compound & symmetry & method & result \\
\hline
Sc4CoSn & C2/c & r2SCAN & largest sphere-integrated spin magnetisation 0.43 Bohr magnetons \\
K$_{4}$CaNp$_{3}$O$_{12}$ & Im$\bar{3}$m & r2SCAN & E$_{hull}$ 0.0 meV per atom; cohesive energy per atom 5.55 eV/atom; density ρ 5.87 g/cm^3; formation energy E$_{f}$ calculated with spin–orbit coupling (SOC) -2.954 eV/atom \\